Computed values

## NH3* + I* -> NH2* + HI* on Al/Sc-terminated Al3Sc (111)
optB88-vdW//rev-vdW-DF2 results
remark: not checked against measurements
ΔEr (each adsorbed species calculated separately): 1.36 eV

## MgO in the rock-salt structure with Be occupying 1 of the 16 Mg sites in the cell, (001)-oriented film under +2% biaxial strain, monoclinic Cm phase, pseudocubic axes with a ≤ b
DFT-LDA results
remark: the same calculation in r2SCAN+rVV10 missed its lab check; r2SCAN+rVV10 missed a lab check of how strain shifts anatase's soft mode
frequency of the a-polarised soft phonon: 338 1/cm
frequency of the b-polarised soft phonon: 338 1/cm
soft-mode frequency along the c axis: 406 1/cm
ratio of the soft-mode dielectric strength to the ionic permittivity along a: 0.16
Δε_soft/ε_ion along b: 0.16
soft-mode fraction of the ionic dielectric tensor component ε_ion,cc: 0.10

## polar orthorhombic Hf0.5Zr0.5O2 (space group 29) with cation-site Tm at 18.8% and compensating O vacancies on 4.69% of the O sublattice, cell and ions relaxed to zero stress, single Hf13Zr13Tm6O61 SQS cell, single-domain state, 1 along the long axis, 3 along P measured from the fluorite phase
r2SCAN+rVV10 results
remark: not checked against measurements; the polar phase is strongly distorted
C44: 71 GPa
C55: 62 GPa
C66: 88 GPa

## reaction 13/4 [AlCl3]2(g) + TiI4(g) + 13/2 H2(g) → Al3Ti(s) + 13/4 AlCl2I(g) + 1/4 AlI3(g) + 13 HCl(g)
ωB97M(2) with measured sublimation enthalpies and rev-vdW-DF2's formation energy of the solid results
remark: the same calculation in ωB97M-V missed its lab check
enthalpy of reaction at 298 K: 16.52 eV

## the gas-phase dissociative electron attachment e⁻ + Mo(CO)(CNMe) → Mo(CO)⁻ + CNMe, CNMe: methyl isocyanide
B2GP-PLYP-D3(BJ)//ωB97X-D3(BJ) results
remark: not checked against measurements; a ground state's spin is unsure
Eth (thermochemical, 0 K): 1.35 eV

## reaction Ru(chd)(CO)3* → Ru(CO)3* + chd* on Ru(0001) precovered with 7.5 O per nm², 1.59 nm² cell, chd: 1,3-cyclohexadiene
harmonic transition-state theory on optB88-vdW//rev-vdW-DF2 results
remark: the same calculation in rev-vdW-DF2 missed its lab check on clean surfaces' barriers; only an estimate, as no saddle converged; may be too fast, as any rise to the separated fragments isn't counted
log10(kf/s⁻¹) at 200 °C: -7.2
log10(kf/s⁻¹) at 300 °C: -3.1
log10(kf/s⁻¹) at 400 °C: -0.1
log10 of the reactive sticking coefficient at 300 °C, neglecting site blocking by the layer: -3.0

## Mo(CO)(ads) → Mo(ads) + CO(ads) on Mo(111)
harmonic transition-state theory on RPBE//rev-vdW-DF2 results
log10(kf/s⁻¹) at 200 °C: 10.7
log10(kf/s⁻¹) at 300 °C: 11.0
log10(kf/s⁻¹) at 400 °C: 11.2
300 °C reverse rate constant per site at unit coverages, log10(k/s⁻¹): 8.9

## wurtzite GaN(0001) thin film sandwiched between RuAl(110) electrodes under short-circuit conditions, idealized single-domain stack with sharp interfaces, film of 8 cation planes, its in-plane lattice imposed on RuAl (CsCl prototype)
LDA on r2SCAN+rVV10 geometries results
remark: not checked against measurements; the electrode is strained by up to 7.6%
out-of-plane E-field in the film (negative if depolarizing): 1.9 MV/cm

## adsorbate-free Si(001)-(2×1), reaction SiH2Cl2(g) → SiHCl2* + H* (dissociative adsorption) at neighbouring atoms of two dimers in one row (bare Si and bare Si), 2.36 nm² simulation cell
rev-vdW-DF2//r2SCAN+rVV10 results
remark: not checked against measurements; the path was followed in a higher electronic state
E_rxn (product vs. separated reactants): -1.87 eV

## monoclinic gallia, vacant Ga site complexed with H in an interstitial position, charge -1, at a 4-fold site of Ga, Cs symmetry, atom: the defect's H, with 1 O as neighbours
r2SCAN meta-GGA results
largest eigenvalue of the on-site force-constant matrix (all other atoms held fixed): 44.7 eV/Å²
on-site force constant along the intermediate principal axis (all other atoms fixed): 2.83 eV/Å²
on-site IFC (softest axis, other atoms fixed): 1.81 eV/Å²
H − D isotopic difference in harmonic zero-point vibrational energy (ZPVE): 89 meV

## three-coordinated Si defect (2 × Si, 1 × O neighbors) near the interface of Si(001) with a SiO2/HfO2 stack, SiO2 next to the Si, 0.5 Å into the Si from interface 4, the lower (001) face of Si against SiO2, total charge 0, reaction: Si-H + H′2 → Si-H′ + HH′
HISS results
remark: one path at one site in one model; the same calculation in HSE06 missed its lab check
energy of the transition state with respect to a lone neutral passivated site and a free H2 molecule: 2.30 eV
relative energy of the final state (zero = neutral passivated site alone + H2 gas): -0.14 eV

## near-interface regular oxygen atom, a-HfO2 on a-In3GaZn2O8, 5.5 Å into the amorphous HfO2 from interface 1, total charge +1, reaction: O-H → H on another O, sought towards the channel's middle
HISS results
remark: one path at one site in one model; the products have a lower arrangement; not checked against measurements
backward barrier: 0.24 eV
reaction energy, ΔE: 0.14 eV

## otherwise H-saturated Si(001)(2×1), reaction SiH3Cl(g) → SiH3* + Cl* (dissociative adsorption; SiH3 goes to the Ge atom and Cl to the Si atom) at the two atoms of one dimer (bare Si and bare Ge), 2.36 nm² simulation cell
transition-state theory on HSE06-D3(BJ)//r2SCAN+rVV10 results
remark: r2SCAN+rVV10 missed its lab check on barriers
log10 k_ads→TS (k in s⁻¹) at 800 °C: 11.0
log10 k_ads→TS (k in s⁻¹) at 1000 °C: 11.1

## gaseous NOI, name: iodooxonitrogen
CCSD(T)//ωB97X-D3(BJ) results
remark: not checked against measurements; not a one-electron transition, so may not be a spectrum's first strong band
vertical detachment energy (VDE) of the anion as a loosely bound fragment complex: 2.97 eV

## diamond (carbon), substitutional Mg, charge +1, spin 3/2, about Td symmetry, nucleus: C with 4 C at 1.52 to 1.54 Å, 3.69 Å from the atom with the most spin, mean of 12 alike
PBEsol on HSE06 geometries results
isotropic ¹³C hyperfine coupling constant: 1.70 MHz
¹³C anisotropic hyperfine parameter b (A∥ = a + 2b): 0.60 MHz
net spin within the atom's Voronoi cell: 0.011 electrons

## Al8Mo3 [C2/m], J ∥ [1-10] on (111), single crystal, Fuchs-Sondheimer-type diffuse surfaces with p = 0
r2SCAN + a Boltzmann size-effect model results
remark: not checked against measurements; its bulk resistivity comes from a calculation that missed its lab check; it has a gap in HSE06, so may be no metal
electrical resistivity at T = 295 K for a square cross-section interconnect line with 5 nm width: 1080 micro-ohm cm
electrical resistivity at T = 295 K for a square cross-section interconnect line with 10 nm width: 680 micro-ohm cm
electrical resistivity at T = 295 K for a square cross-section interconnect line with 20 nm width: 459 micro-ohm cm